First-principles data

At the r²SCAN on HSE06 geometries level, the complex formed by substitutional strontium on the zirconium site and substitutional niobium on the zirconium site (Sr_Zr–Nb_Zr) in monoclinic O2Zr (space group P21/c, monoclinic) (charge -2, spin 1/2, about C1 symmetry, nucleus: Sr with 7 O at 2.29 to 2.48 Å, part of the defect, 3.34 Å from the atom with the most spin) shows a CQ(⁸⁷Sr) of 42.5 MHz and a N↑ − N↓ in the atom's Voronoi cell of 0.000 electrons.